First-principles data

1. Pb₄SnTe₅ (#71), (100) surface, 9.1 Å thick: r2SCAN electron affinity 3.73 eV
2. SiO2 (P21/c), (001) surface, 4.1 Å film: AM05 electron affinity 2.37 eV [lab value: SiO2 (amorphous): electron affinity 0.9 eV (300 K, approximate)]
3. Gd₃CuO₆ (#2), (110) surface, 5.9 Å thick: HISS (remark: doubtful: the cells may differ in a second way, such as a distortion that only some of them made, so their differences needn't come from the stated change) electron affinity 4.14 eV
4. Pd3Zn2O8 (C2/m), (100) surface, 9.4 Å film: r2SCAN+rVV10 electron affinity 5.50 eV
5. In4GaP4Sb (Imm2), (010) surface, 8.4 Å film: PBEsol electron affinity 4.08 eV
6. MgZnTe2 (Pna21), (010) surface, 8.9 Å film: LDA electron affinity 3.51 eV
7. lithium zinc orthophosphate (LiZnPO₄) (#82), (100) surface, 9.5 Å thick: vdW-DF3-opt1 electron affinity 4.00 eV
8. RhTeCl (C2/m), sheet, 1 layer: r2SCAN+rVV10 electron affinity 4.38 eV
9. Mo2Se3Te, neutral Te vacancy in a sheet, 36-atom cell: PBEsol (remark: doubtful) electron affinity 4.45 eV
10. MgLa₂HfO₆, (112̄0)-oriented slab, ≈11 Å thick, O → Se substitution at the outermost O sites: HSE06 electron affinity 3.76 eV
11. beta-SrCN2 (R-3m), (10-10) surface, 3.4 Å film: HISS electron affinity 2.28 eV
12. MgTeMoO₆, substitutional vanadium on the Mo site in a sheet, substituted fraction x = 1/4: HSEsol (remark: doubtful) electron affinity 7.78 eV
13. CdHg₂Se₂Te (#36), (110) surface, 13.2 Å thick: HSE06 electron affinity 4.46 eV
14. HgB2C8N8 (P-3m1), sheet, 1 layer: rVV10 electron affinity 5.11 eV
15. copper germanium sulphide (Cu₂GeS₃) (#44), (010) surface, 11.0 Å thick: HSE06 electron affinity 4.54 eV
16. Si (P21/m), (100) surface, 14.2 Å film, hydrogen-capped: WC electron affinity 4.14 eV
17. RbLiGeF₆ (#149), (112̄0) surface, 5.2 Å thick: r2SCAN+D3(BJ) electron affinity 2.24 eV
18. ordered Mg₀.₅Cd₀.₅S (#8), (010) surface, 4.1 Å thick: HSE06 electron affinity 3.21 eV
19. germanium monotelluride (GeTe) (#156), nanosheet, 3-layer: rVV10 (remark: doubtful) electron affinity 4.84 eV [lab value: GeTe (R3m): electron affinity 4.2 eV (2e+20 carriers per cm³, from Al-Al2O3-GeTe junction, tunnelling)]
20. TiSn₄S₉Se (#8), nanosheet, number of layers: 1: r2SCAN+rVV10 electron affinity 5.82 eV
21. Li₂CaBr₄ (#12), (110) surface, 8.1 Å thick: rMGGAC electron affinity 1.66 eV
22. Na4SnSe4 (P-421c), (001) surface, 3.6 Å film: HSE06 electron affinity 3.38 eV
23. CsZnBr₃ (#12), (110) surface, 7.7 Å thick: WC electron affinity 2.54 eV
24. ordered WSe₁.₅Te₀.₅, S_Se (site 1 of 3) in a sheet, with 8.33% sulfur: HSE06 (remark: doubtful) electron affinity 5.15 eV